{"compound": "TiGe2O6", "space_group": "P4_2/mnm", "system": "temperature: 300", "method": "Boltzmann equation in r²SCAN", "mean lattice thermal conductivity at 300 K by the Boltzmann equation in r2SCAN [W/(m K)]": 17.38, "lattice thermal conductivity in r2SCAN at 300 K in the worst direction [W/(m K)]": 16.0, "ratio of the best direction's lattice thermal conductivity to the worst's at 300 K by the Boltzmann equation in r2SCAN": 1.27, "mean width of the phonons, as a share of their frequency, at 300 K by the Boltzmann equation in r2SCAN [%]": 1.66, "share of the lattice thermal conductivity that is tunnelling between modes at 300 K by the Boltzmann equation in r2SCAN [%]": 4.33}
{"compound": "NiAl2 intermetallic", "space_group": "Fm-3m", "method": "DFT (r2SCAN)", "net magnetic moment [μB per atom]": 0.0}
{"compound": "Lu3Ga2Al3O12", "space_group": "Ia-3d", "method": "MPB, on r²SCAN with the gap of HSE06", "shortest wavelength at which a waveguide's dispersion is anomalous [nm]": 531}
{"compound": "Zn4As2Br3", "space_group": "Pa-3", "system": "temperature: 300", "method": "DFT (r2SCAN)", "lattice thermal conductivity in its best direction at 300 K by the Boltzmann equation in r2SCAN [W/(m K)]": 0.95, "mean lattice thermal conductivity with one isotope of each element at 300 K by the Boltzmann equation in r2SCAN [W/(m K)]": 0.96, "share of the heat-carrying phonons' scattering that is by four-phonon collisions at 300 K by the Boltzmann equation in r2SCAN [%]": 8.9, "free path beyond which half of the heat is carried at 300 K by the Boltzmann equation in r2SCAN [nm]": 40.6, "lattice thermal conductivity along a at 300 K by the Boltzmann equation in r2SCAN [W/(m K)]": 0.95, "lattice thermal conductivity along b at 300 K by the Boltzmann equation in r2SCAN [W/(m K)]": 0.95}
{"compound": "Li3TaSb8O16", "space_group": "C222", "method": "Meep, on r²SCAN+rVV10 with the gap of HSE06", "wire-grid extinction ratio at 193 nm [dB]": 38.4, "wire-grid transmittance at 193 nm [%]": 27}
{"compound": "Li2Sc2CO2", "space_group": "R-3m", "method": "DFT (PBEsol)", "shear modulus [GPa]": 103, "Young's modulus [GPa]": 246}
{"compound": "PbF2 (lead fluoride)", "space_group": "Fm-3m", "method": "r²SCAN+rVV10", "formation energy [eV per atom]": -2.6, "experiment": "formation enthalpy = -2.336 eV/atom (β, 298 K)"}
{"compound": "ScTe4 (scandium telluride)", "space_group": "P4/mcc", "method": "r²SCAN+rVV10", "calculated band gap [eV]": 0.0}
{"compound": "HfW2Be2C4", "space_group": "R-3m", "system": "no spin", "method": "hybrid DFT (HSE06)", "volume [Å³ per atom]": 9}
{"compound": "MgSi2P2Cl2", "space_group": "R-3m", "method": "r²SCAN+rVV10", "density [g/cm³]": 2.39, "energy above competing phases [meV/atom]": 7, "cohesive energy [eV/atom]": 4.07}
{"compound": "NaLiTe", "space_group": "Pnma", "method": "r²SCAN+rVV10", "bulk modulus [GPa]": 27}
{"compound": "HfBr2", "space_group": "P63/mmc", "system": "carriers: holes", "method": "a thermal average over PBEsol's bands (fitted to HSE06's, with spin-orbit coupling)", "holes' conductivity mass on HSE06's bands [mₑ]": 0.514}